Within DFT-r2SCAN, BaMgAg2In (space group I-4m2) is found to have an enthalpy of formation of -0.29 eV per atom. ScTiIrGa (space group P4mm) was studied in DFT-r2SCAN, where its average atomic basin volume of scandium from Bader analysis equals 11.1 Å3, its average atomic basin volume of titanium from Bader analysis equals 9.9 Å3, its average atomic basin volume of iridium from Bader analysis equals 24.3 Å3 and its average atomic basin volume of gallium from Bader analysis equals 21.1 Å3. LaHfSbO6 (space group P-31c) was studied in DFT-r2SCAN, where its electron effective mass equals 0.70 m_0. Within DFT-r2SCAN, Gd3InO6 (space group Cmc21) is found to have a d(log moment)/d(log volume) of 0.02 and an inverse volume compressibility of 134 GPa. Sc2MgRh4Al (space group P4/mmm) was studied in DFT-r2SCAN, where its elastic constant C11 equals 259 GPa, its elastic constant C12 equals 114 GPa, its elastic constant C13 equals 103 GPa, its elastic constant C33 equals 264 GPa, its elastic constant C44 equals 73.3 GPa and its elastic constant C66 equals 83.5 GPa. Y3RhAg2 (space group P-3m1) was studied in DFT-r2SCAN, where its elastic constant C11 equals 124 GPa, its elastic constant C12 equals 73.4 GPa, its elastic constant C13 equals 61.7 GPa, its elastic constant C33 equals 127 GPa, its elastic constant C44 equals 30.9 GPa and its elastic constant C14 equals 0.1 GPa. Within DFT-r2SCAN, CuNiAsS2 (space group Cmc21) is found to have an interband ε2 averaged over 800–2500 nm of 27. triclinic hilgardite (Ca2B5O9Cl·H2O) (space group P1) was studied in DFT-r2SCAN, where its hole effective mass along [01−1] equals 2.1 m_0 and its hole effective mass mh* at 2° to the [011] axis equals 7.1 m_0. C5H4N2O3S2 (space group P-1) was studied in r2SCAN+rVV10, where its nearest-neighbour H–N distance equals 1.01 Å, its nearest-neighbour C–O distance equals 1.22 Å, its distance between nearest carbon atoms equals 1.37 Å and its nearest-neighbour C–S distance equals 1.73 Å. Within r2SCAN+U, FeH2P2O7 (space group C2/c) is found to have a Néel temperature TN of 4.8 K, a mean-field ordering temperature of 7.0 K, a Weiss temperature θW of -7.8 K, a magnon energy bandwidth of 0.95 meV, a maximum spin wave speed c_max of 0.64 km/s and a magnon velocity (minimum) of 0.16 km/s. Within DFT-r2SCAN, Ti2S (space group Pnma) is found to have a (ρλ)_max (worst transport axis) of 20.6 ×10⁻¹⁶ Ω m². Within r2SCAN shifted to the HSE06 gap, HfTiSnO6 (space group P42nm) is found to have a RI at 589 nm (polarization ⊥ c) of 2.13 and a refractive index at 589 nm for light polarized along c of 2.25. Sc3SeS2 (space group Immm) was studied in DFT-r2SCAN, where its (ρλ)_max (worst transport axis) equals 19.8 ×10⁻¹⁶ Ω m². Within r2SCAN+U+rVV10, LiV2I6 (space group C2) is found to have an enthalpy of formation of -0.82 eV per atom. Ba2Ga3Si2 (space group C2/m) was studied in DFT-r2SCAN, where its enthalpy of formation equals -0.41 eV per atom. Within DFT-r2SCAN, ZrTiGa2 (space group Pmmm) is found to have an enthalpy of formation of -0.54 eV per atom. Mg8Zn2Al (space group Immm) was studied in DFT-r2SCAN, where its ωp equals 5.85 eV, its RMS Fermi velocity equals 9.20 ×10⁵ m/s, its ρλ equals 13.9 ×10⁻¹⁶ Ω m², its lowest free-carrier plasma energy equals 5.53 eV, its largest principal plasma frequency equals 6.18 eV and its ρλ product along the best axis equals 12.6 ×10⁻¹⁶ Ω m². Within DFT-r2SCAN, CaMg4Zn2 (space group Cmmm) is found to have a per-atom electron population of the occupied Zn(3d) states of 10 and a DOS-weighted average of E − EF over occupied Zn 3d states of -7.43 eV. MoRu3Ga2 (space group P4/mmm) was studied in DFT-r2SCAN, where its volume-specific absorption cross-section σ_abs/V of a small sphere in H₂O (400–700 nm) equals 9.3 μm²/μm³ and its volume-specific absorption cross-section σ_abs/V of a small sphere in H₂O (700–1350 nm) equals 5.2 μm²/μm³. YCo2CmO6 (space group Pmc21) was studied in r2SCAN+U, where its enthalpy of formation equals -2.50 eV per atom. Within DFT-r2SCAN, MnPd5In4 (space group P4/mmm) is found to have an elastic shear modulus of 34.6 GPa, a modulus of elasticity of 95.6 GPa, a Poisson ratio (ν) of 0.38, a density of 10.2 g/cc, an inverse volume compressibility of 134 GPa and a universal anisotropic index of 3.3. Nb12RuAu3 (space group Pmmm) was studied in DFT-r2SCAN, where its g(EF) equals 1.13 per eV per atom. Within DFT-r2SCAN, Cu3SbS4 (space group Pmn21) is found to have a DOS-weighted average of E − EF over occupied S 3p states of -4.50 eV. Within DFT-r2SCAN, LaIrPdSb2 (space group P4/nmm) is found to have an enthalpy of formation of -0.92 eV per atom.